Computed values

DD-PBE0 on HSE06 geometries run on monoclinic ZrO2 [P21/c], C on O's site next to Sc on Zr's site, charge +1, spin 1, on the O site with 3 Zr at a mean 2.09 Å, about C1 symmetry, nucleus: Zr with 6 O at 2.10 to 2.23 Å and 1 C at 2.37 Å, 2.37 Å from the atom with the most spin (remark: the isotropic part lacks core polarization) finished: Zr-91 spin-dipolar hyperfine constant A_dip (A∥ = A_iso + 2A_dip) = -6.03 MHz